First-principles data

| Formula | Space group | Case | Functional | Remark | Result |
|---|---|---|---|---|---|
| Au | Fm-3m, no. 225 | freestanding 0.41 nm (100) film, 2 atomic layers | PBEsol on rescaled r2SCAN geometries | not checked against measurements | excess energy over the bulk crystal (0 K) 0.639 eV/atom; excess energy per nominal surface area (0 K) 1.23 J/m² |
| wz-Al0.67Sc0.33N with a cation-site B concentration of 8.33% | - | (0001) film at +2% biaxial strain, one quasi-random Al28Sc16B4N48 cell | DFT (r2SCAN) | the same calculation in r2SCAN+rVV10 missed its lab check | electromechanical coupling kt² 23.2 % |
| cleavage of the Ge–O bond by HF in water for the Ge(OH)F2-OGe(OH)3 cluster model of GeO2 | - | 3 further explicit waters, etchant at 1 mol/L, associative path | LC-ωPBE-D3(BJ)/SMD//B3LYP-D4 | this method missed its lab check; the change with temperature is unreliable | log10 of the Eyring rate per bond in s⁻¹ (80 °C, 1 mol/L of etchant) 6.6 |
| Si | Fd-3m, no. 227 | (111) cleavage through a layer of interstitial H, 7.8 H per nm² or 1 per primitive cell of the plane, neutral cell, cut between atomic planes 2.36 Å apart | DFT (r2SCAN) | the guests' form in the crystal is probably only metastable | traction (at a rigid opening of 2.2 Å) 0.28 GPa |